Simulation summary

RbPuWO₆ (No. 74)
functional: r2SCAN shifted to the HSE06 gap
refractive index at long wavelengths: 2.17
electronic permittivity: 4.72
refractive index at 589 nm: 2.32
birefringence at long wavelengths: 0.135
birefringence at 589 nm: 0.223
onset of direct absorption at 1 per μm: 2.52 eV

FeInVF6 (C2)
functional: r2SCAN+U
formation energy: -2.63 eV per atom